DFT results

At the r2SCAN+rVV10 level, ZrIr3(111) on top of Se(10-10) (remark: this method failed a lab check: work of separation) shows a work per unit area to separate the interface into two free surfaces of 2.94 J m-2.

According to r²SCAN, a Gd3Si5 contact to ZnTe(110) has an interfacial energy of -0.32 J m-2.

At the r2SCAN with HSE06 band edges level, Rh3Te2 on Si(001) (remark: this method failed its lab check) shows an electron Schottky barrier of 0.58 eV and a hole Schottky barrier of 0.54 eV.

At the r2SCAN+rVV10 level, AgAlO2(10-10) on top of RbSmS2(10-14) shows a work per unit area to separate the interface into two free surfaces of 0.82 J m-2, a smallest cross-interface atomic separation of 2.31 Å and an interface dipole Δ of 0.79 eV.

According to r2SCAN+rVV10, P42/mnm MgF2(100) on Im-3m Nb(100) (remark: an idealized interface; this method failed its lab check) has a static (relaxed-ion) inverse interfacial capacitance of -3.1 m²/F and an added EOT (electronic + ionic response) of -1.1 Å.

According to r2SCAN+rVV10, a bilayer with PtSeTe on top of WSeS has an interlayer binding energy per unit area of 15.97 meV/Å², an interlayer separation of 3.628 Å and an interface dipole Δ of -0.107 eV.

According to r2SCAN+rVV10 with HSE06 band edges, the NiB(010)/KPrO2(10-14) contact (remark: this method failed a lab check: a barrier's change between two metals on one substrate; 4f levels left out) has an electron Schottky barrier of 3.06 eV and a hole Schottky barrier of 1.97 eV.

At the r2SCAN+rVV10 with HSE06 band edges level, the Ge(111)/Zr2N2S(0001) interface shows a hole barrier from Ge into Zr2N2S of 1.19 eV and an electron barrier from Zr2N2S into Ge of 0.43 eV.

At the r2SCAN+rVV10 level, P4/mbm Hf3Ge2(110) on P41212 MgAs4(101) shows a smallest cross-interface atomic separation of 2.35 Å and an interface dipole Δ of 0.17 eV.

At the r2SCAN+rVV10 level, GaSb(100) on top of CaS(100) shows a work per unit area to separate the interface into two free surfaces of 0.44 J m-2, a smallest cross-interface atomic separation of 2.47 Å and an interface dipole Δ of 1.46 eV.

According to r2SCAN+rVV10 with HSE06 band edges, Fd-3m Ge(110) on Pnma CaTiO3(001) has a hole barrier from Ge into CaTiO3 of 3.91 eV and an electron barrier from CaTiO3 into Ge of 0.65 eV.

At the r2SCAN with hybrid band edges level, a-Sc2Si2O7 on top of GaN (remark: a learned potential made the glass) shows a hole barrier from GaN into Sc2Si2O7 of 1.577 eV.